Compound	Symmetry	System	Functional	Result
hexagonal MoMnCdAl9 intermetallic	#187	-	PET-OMat-S (machine-learned potential)	C44 2.30 GPa; Poisson's ratio from the Hill-averaged bulk and shear moduli 0.430
tetragonal manganese indium gallium nitride Mn6InGaN2	#123	-4.5% biaxial strain in (001), no Poisson relaxation	MACE-MPA-0 (machine-learned potential)	strain energy per atom 49.75 meV/atom; mean biaxial stress (tension positive) -17.70 GPa